compound  space group  case  functional  result  experimental value
AlAs₂Ga  P-4m2  -  DD-r2SCANH with spin-orbit coupling  calculated band gap 2.1 eV  -
Ba2CaNbO5(OH)  Cm  -  DFT (r2SCAN)  density 5.34 g/cm³; cohesive energy 5.82 eV/atom  -
Ga₂NbZr₃  P-3m1  -  anisotropic Eliashberg theory in r2SCAN  superconducting temperature by anisotropic Eliashberg theory in r2SCAN 4.8 K  -
Ni₄P₄Ti₃  Pm  -  DFT (r2SCAN)  density 5.80 g/cm³; cohesive energy 5.22 eV/atom; states at Fermi level 0.236 per eV per atom  -
BaRh₂  Fd-3m  -  r2SCAN+rVV10  volume 20 Å³/atom  -
Ga₃Mg₅  I4/mcm  -  DFT (r2SCAN)  width of the hyperbolic range of photon energy 0.00 eV; chroma C* 1; lightness L* 90; redness a* 1; yellowness b* 0.00; least plasma energy over polarisations 5.34 eV  -
diboron trioxide-I  -  -  Boltzmann equation in r2SCAN  mean lattice thermal conductivity in r2SCAN at 300 K 9 W/(m K)  B2O3 (amorphous): thermal conductivity = 0.58 W/(m K) (300 K)
BeGe₂Y₂  P4/mbm  -  DFT (r2SCAN)  magnetic moment 0.0 μB/atom  -
Cl₆Te  R-3  -  r2SCAN+D4  formation energy -0.6 eV/atom  -
germanium diphosphide (GeP₂)  P-42₁m  -  r2SCAN+rVV10  density 3.59 g/cm³; energy above competing phases 2 meV/atom; cohesive energy 3.73 eV/atom  -
germanium(II) telluride (GeTe)  P6₃mc  -  a fit to the RPA's screening (on r2SCAN's bands)  inverse range of the screening 1.08 Å⁻¹  -
Mg₄Sb₂SrTe₂  R-3m  -  r2SCAN+rVV10, averaged at 300 K  mean hole mass 0.97 mₑ  -
K4Al3Si3O12Cl  P-43n  -  r2SCAN, for one domain at 0 K  size of the longitudinal piezoelectric coefficient d along c 0.0 pC/N  -
CoLi₃N₂  P-4m2  -  DFT (r2SCAN)  volume 9 Å³/atom  -
Nb2AlB2  Cmmm  -  DFT (r2SCAN)  volume 12 Å³/atom  -
CrB-type yttrium monosilicide  -  -  DFT (r2SCAN)  calculated band gap 0.0 eV  band gap = 0 eV (metallic, no gap)
elpasolite Cs₂F₆LaNa  -  -  DFT (r2SCAN)  volume 20 Å³/atom  -
RuAsTe  P21/c  -  DFT (r2SCAN)  static dielectric constant 31  -
TiH2Se3  P21  -  r2SCAN+D4  formation energy -0.6 eV/atom  -
AsLiMn  R-3m  transition: Néel  r2SCAN fit to orders  Curie-Weiss temperature by the fit to orders -2041 K; magnon bandwidth by the fit to orders 48 meV  -
ThSbN  I4/mmm  wavelength: 1064, thickness: 10  DFT (r2SCAN)  chroma C* 20; share of sunlight that a flat surface absorbs 45 %; transmittance of daylight through a film 10 nm thick 72 %; width of the hyperbolic range of photon energy 1.71 eV; contrast of the reflectance between polarisations at 1064 nm 60 points  -
BBr₂Ta₂  P-3m1  -  r2SCAN+rVV10  spin polarisation of the current, negative for the minority spin 0.0 %; root-mean-square Fermi velocity 7.68 10⁵ m/s; lowest plasma frequency of any direction 0.58 eV; resistivity times mean free path 24.2 10⁻¹⁶ Ω m²; resistivity times mean free path, along the best axis 16.2 10⁻¹⁶ Ω m²; highest plasma frequency of any direction 4.83 eV  -
GaNaTe₂  I4/mcm  -  HSE06+D3  calculated band gap 0.7 eV  -
Al₂CaPt  Cmcm  -  r2SCAN, for the best-conducting or the mean polarisation  energy of the lowest plasmon for the best-conducting or the mean polarisation 14.63 eV  -